Computed values

## Al₄CuRhY₂ in Amm2, no. 38
r²SCAN results
bulk modulus K: 94 GPa

## Zn₃IrCa in P4/nmm, no. 129
r²SCAN results
Ir–Zn nearest-neighbor distance: 2.43 Å
Ca–Zn nearest-neighbor distance: 3.22 Å

## AlZn₅Cu₆ in Cmmm, no. 65
r²SCAN results
bulk modulus K: 136 GPa

## Li3Y2ScTe6 in C2/m
r2SCAN shifted to the HSE06 gap+SOC results
n(589 nm, E ⊥ ab): 3.12
index of refraction along b at a wavelength of 589 nm: 3.59
refractive index na at 589 nm: 3.60

## Rh₂TaHf₃ in P4/mmm, no. 123
r²SCAN results
dip position in the reflection spectrum: 420 nm
reflectance at the dip: 41 %

## AlLa₃Si₂ in Pnma, no. 62
r²SCAN results
Néel temperature: 98 K
T_MFA: 223 K
paramagnetic Curie temperature θp: 196 K
spin-wave bandwidth: 353 meV

## NbPa₂Na₃N₆ in C2/m, no. 12
HSE results
theoretical minimum direct energy gap: 2.47 eV
theoretical energy gap including spin-orbit interaction: 2.09 eV
theoretical smallest same-k valence-to-conduction gap with SOC: 2.38 eV

## C₁₀H₂₄CoN₂O₁₆S₂ in P1̄, no. 2
HSE results
maximum absolute local magnetic moment on Co (atomic-sphere integration): 2.63 μ_B

## KVO₂(SeO₄)·3H₂O in P2₁, no. 4
r²SCAN results
ΔHf: -1.38 eV/atom

## Zn₂AuCa₅ in I4/mcm, no. 140
r²SCAN results
average Bader charge of Ca: 1.25 e
average Bader charge of Au: -2.92 e
average Bader charge of Zn: -1.66 e

## Sn₂AlBa₂ in C2/m, no. 12
r²SCAN results
real part ε1 of the complex permittivity for 633 nm light: 7.7
imaginary part of the dielectric function at 633 nm: 15

## Ta₂SrO₆ in C2/m, no. 12
r²SCAN results
electron density-of-states effective mass: 1.8 m_0
300 K effective density of conduction-band states NC: 5.9e+19 cm⁻³
spacing of the two lowest CBs: 0.47 eV
effective hole mass: 2.0 m_0
effective hole mass for density of states calculations: 2.9 m_0
hole effective density of states (Nv) at 300 K: 1.3e+20 cm⁻³

## Al₂Pt₂Co₂MnTi in P4̄m2, no. 115
r²SCAN results
remark: metallic, and in good metals electrons carry most of the heat
B/G: 2.01
longitudinal wave speed cL: 5.47 km s⁻¹
sound velocity vT (shear mode): 2.99 km s⁻¹
mean acoustic wave velocity: 3.33 km s⁻¹
Debye temperature: 415 K
theoretical minimum κL: 1.1 W/m-K

## CdCaNa₂Sb₂ in Pmc2₁, no. 26
r2SCAN+rVV10 results
electron effective mass along a: 0.13 m_0
c-axis electron effective mass: 0.17 m_0
electron mass parallel to the b-axis: 0.25 m_0

## ScSnTaO6 in P42nm
r²SCAN results
bulk modulus K: 212 GPa

## Ga₄Au₃RhCa₂ in P4̄m2, no. 115
r²SCAN results
average Bader volume of Ca: 13.9 Å3
average Bader volume of Rh: 21.2 Å3
average Bader volume of Au: 26.5 Å3
average Bader volume of Ga: 16.2 Å3